1. chalcopyrite CuAlS2 (I-42d), (102) surface: r²SCAN+rVV10 E_surf 0.86 J/m²
2. franklinite (Fe2ZnO4), (100)-oriented surface: r²SCAN+U E_surf 1.31 J/m²
3. Fe3Al (Fm-3m), (331) surface: r2SCAN E_surf 2.29 J/m²
4. (001) intermetallic Zr3Ir surface (I-42m): r2SCAN E_surf 1.80 J/m²
5. lutetium nickel arsenide LuNi4As2 (P42/mnm), (210)-oriented surface, without spin polarization: r2SCAN E_surf 1.59 J/m²
6. calcium lead selenide CaPb3Se4 (Cmmm), (110)-oriented surface: r²SCAN+rVV10 E_surf 0.51 J/m²
7. (111) half-Heusler MgLiSb surface: r2SCAN (remark: may be polar) E_surf 0.56 J/m²
8. (111) intermetallic VPt4 surface (Cmmm): r2SCAN E_surf 2.20 J/m²
9. (211) intermetallic Mn7Fe surface (Fm-3m): r2SCAN E_surf 2.01 J/m²
10. yttrium zirconium nitride Y2ZrN3 (P-3m1), (10-13)-oriented surface: r2SCAN E_surf 1.62 J/m²
11. magnesium vanadium oxide Mg4VO5 (I4/m), (001)-oriented surface: r²SCAN+U E_surf 1.15 J/m²
12. Bi3O5 (C2/m), (100) surface: r²SCAN+rVV10 (remark: perhaps lowered by a distortion) E_surf 0.55 J/m²